DFT results

When a neutral Cu vacancy in CuP2 (P21/c) (24-atom cell, P-rich) is calculated with PET-OMAD-S+D3(BJ) (machine-learned potential), the E_form is 0.32 eV.

When a neutral Si-on-Ni antisite in NiLaSi (I4_1md, tetragonal) (30-atom cell, chemical potentials of the pure elements) is calculated with r2SCAN meta-GGA (remark: doubtful: it includes the strain energy of another functional's geometry), the E_form is -0.50 eV.

We ran MACE-MPA-0 (machine-learned potential) on a neutral Sn vacancy in SnPtTe4 (P2/m) (24-atom cell, from the pure elements) (remark: doubtful: it includes the strain energy of another functional's geometry) and found that its E_form is 0.82 eV.

When a neutral Cu interstitial in GaAl2PAs2 (Cm) (36-atom cell, from the pure elements) is calculated with DFT (PBEsol), the E_form is 1.77 eV.